First-principles data

When benitoite-type BaSnSi3O9 is calculated with r²SCANh, the formation enthalpy is -2.91 eV per atom.